Simulation summary

Ta₂LuLaO₈ (P2) by MACE-MPA-0 (machine-learned potential) => volume per atom 13.3 Å³ per atom
Al2SbAs (Ima2) by GGA-PBEsol => volume per atom 26.0 Å³ per atom